Compound; Space group; Functional; Remark; Theoretical band gap [eV]
orthorhombic BaPo3Zr; #62; hybrid DFT (HSE06); without spin-orbit coupling; 0.17
defect chalcopyrite Ga2S4Zn; -; hybrid DFT (HSE06); -; 3.54
monoclinic N2OSrW; #9; hybrid DFT (HSE06); -; 1.66
Ca2HfZrS6; P21/c; hybrid DFT (HSE06); -; 2.16
tetragonal Ca4In2O; #141; DFT (r2SCAN); -; 0.00
P2Se3; P21/c; hybrid DFT (HSE06); -; 2.48
cubic MgS2; #205; hybrid DFT (HSE06); -; 3.55
monoclinic I6Li3Sm; #12; hybrid DFT (HSE06); 4f levels left out; 3.90